Calculated properties

KBaBi in #216
functional: LDA
G_VRH: 9.14 GPa
Hill-averaged Young's modulus: 23.96 GPa
stiffness matrix element C11: 35.48 GPa
stiffness matrix element C12: 13.81 GPa
stiffness matrix element C44: 8.16 GPa

Pb2AgCuS2F2 in P-4m2
functional: GW (G₀W₀@PBE)
computed VBM–CBM gap: 1.56 eV

FeCoPd₄Pt₁₀ in #12
functional: HSE06
remark: doubtful: it includes the strain energy of another functional's geometry
formation energy from the elements: -0.16 eV per atom

Fe3Cu3C2 in R32
functional: PET-OMat-S (machine-learned potential)
G_VRH: 57.93 GPa
Hill-averaged Young's modulus: 155.9 GPa
stiffness matrix element C11: 252.2 GPa
stiffness matrix element C12: 142.1 GPa
stiffness matrix element C13: 124.5 GPa
stiffness matrix element C33: 230.8 GPa